First-principles data

- LuCoGe₃ (space group I4mm): PBEsol density ρ 8.916 g cm⁻³, average nearest-neighbor distance 2.398 Å, lattice parameter a 4.176 Å, c lattice constant 9.651 Å, Lu-site bond length averaged over the 17 nearest neighbours 3.191 Å
- Mg₄IrNiIn₂ (space group P-6m2): r2SCAN density ρ 6.347 g cm⁻³, average nearest-neighbor distance 2.689 Å, lattice parameter a 4.560 Å, c lattice constant 8.394 Å, Ni-site bond length averaged over the 11 nearest neighbours 2.861 Å
- C₆H₇ClO₃ (space group P1): HSE06+D3 density ρ 1.672 g cm⁻³, average nearest-neighbor distance 1.187 Å, lattice parameter a 5.484 Å, b lattice parameter 5.524 Å, c lattice constant 6.112 Å, mean radius of the first coordination shell around the chlorine site 1.761 Å
- Ag₂TeCl₆ (space group R3), R3 order with 33% unlike pairs: r2SCAN+D3(BJ) density ρ 3.961 g cm⁻³, average nearest-neighbor distance 2.520 Å, lattice parameter a 6.631 Å, c lattice constant 36.73 Å
- Y₂AsSb (space group P-3m1): r2SCAN density ρ 5.621 g cm⁻³, average nearest-neighbor distance 2.998 Å, lattice parameter a 4.222 Å, c lattice constant 28.66 Å
- ZnSnGeO₅ (space group C2/c): r2SCAN density ρ 5.367 g cm⁻³, average nearest-neighbor distance 1.822 Å, lattice parameter a 7.640 Å, b lattice parameter 8.367 Å, c lattice constant 7.481 Å, β angle of the conventional unit cell 119.4 °
- V5Nb3 (space group P4/mmm): r2SCAN density ρ 7.331 g cm⁻³, average nearest-neighbor distance 2.651 Å, lattice parameter a 3.100 Å, c lattice constant 12.57 Å, Nb-site bond length averaged over the 8 nearest neighbours 2.738 Å
- Ti₂Te (space group P6₃/mmc): r2SCAN density ρ 6.126 g cm⁻³, average nearest-neighbor distance 2.783 Å, lattice parameter a 3.419 Å, c lattice constant 11.96 Å, Te-site bond length averaged over the 6 nearest neighbours 2.783 Å
- Lu₂HfN₂S₂ (space group I4/mmm): PBEsol density ρ 9.009 g cm⁻³, average nearest-neighbor distance 2.338 Å, lattice parameter a 4.098 Å, c lattice constant 13.62 Å, Lu-site bond length averaged over the 14 nearest neighbours 2.970 Å
- VAu (space group P4/mmm): r2SCAN (remark: not the ground state; doubtful) density ρ 13.53 g cm⁻³, average nearest-neighbor distance 2.721 Å, lattice parameter a 2.721 Å, c lattice constant 4.111 Å, Au-site bond length averaged over the 12 nearest neighbours 2.784 Å
- Sc₂SbPO₆ (space group R3m): r2SCAN density ρ 3.845 g cm⁻³, average nearest-neighbor distance 1.864 Å, lattice parameter a 5.781 Å, c lattice constant 15.15 Å, P-site bond length averaged over the 3 nearest neighbours 1.655 Å
- LiYNiSn (space group F-43m): PBEsol density ρ 6.711 g cm⁻³, average nearest-neighbor distance 2.800 Å, lattice parameter a 6.467 Å, Y-site bond length averaged over the 8 nearest neighbours 2.800 Å
- Hf₄CuAu₃Ge₈ (space group I-42m): r2SCAN density ρ 11.66 g cm⁻³, average nearest-neighbor distance 2.711 Å, lattice parameter a 5.449 Å, c lattice constant 18.70 Å, Au-site bond length averaged over the 8 nearest neighbours 2.715 Å
- NpAl₃ (space group Pm-3m): PBEsol density ρ 7.100 g cm⁻³, average nearest-neighbor distance 2.974 Å, lattice parameter a 4.205 Å, Al-site bond length averaged over the 12 nearest neighbours 2.974 Å; vs expt.: density = 6.817 g/cm³ (X-ray density), a = 4.26 Å (AuCu3 type, X-ray diffraction)
- Fe₅CoAl₂ (space group Pbam): r2SCAN density ρ 6.749 g cm⁻³, average nearest-neighbor distance 2.465 Å, lattice parameter a 5.017 Å, b lattice parameter 9.873 Å, c lattice constant 3.895 Å, Al-site bond length averaged over the 12 nearest neighbours 2.596 Å
- Li₄Zn₃ (space group P6/mmm): r2SCAN density ρ 3.389 g cm⁻³, average nearest-neighbor distance 2.581 Å, lattice parameter a 5.076 Å, c lattice constant 4.918 Å, minimum Zn–neighbor distance d_min 2.538 Å